Computed values

tetragonal Be4HgS5 (I-4m2), -1% [110] uniaxial strain by r²SCAN => energy relative to the unstrained cell 0.483 meV/atom, uniaxial stress, positive in tension -0.941 GPa
CrMn2Ni (P4/mmm), +0.75% uniaxial strain along [100] by MEAM (force field) => energy relative to the unstrained cell -0.067 meV/atom, uniaxial stress, positive in tension -0.246 GPa
tetragonal Pd3W (I4/mmm), +2% [110] uniaxial strain by EAM (force field) => energy relative to the unstrained cell 1.675 meV/atom, uniaxial stress, positive in tension 1.558 GPa
orthorhombic PdTl2Cl3Br (Amm2), +0.8% [001] uniaxial strain by r²SCAN => energy relative to the unstrained cell 0.100 meV/atom, uniaxial stress, positive in tension 0.126 GPa
trigonal Zn3Be3S5Se (P3m1), (0001) in-plane biaxial strain of +2% by r²SCAN => energy relative to the unstrained cell 7.292 meV/atom, mean in-plane stress, positive in tension 3.238 GPa
BaAgAuF6 (C2), +4.5% shear strain between [001] and [010] by vdW-DF-C09 => energy relative to the unstrained cell -0.204 meV/atom, shear stress -0.077 GPa
zinc-blende ZnS (F-43m), -2% biaxial strain in the (111) plane by PET-MAD-S 1.6 (machine-learned potential) => energy relative to the unstrained cell 7.642 meV/atom, mean in-plane stress, positive in tension -3.236 GPa
rhombohedral graphite (C) (R-3m), shear strain of +1.12% between the [1-100] and [11-20] directions by optB88-vdW => energy relative to the unstrained cell 1.516 meV/atom, shear stress 4.948 GPa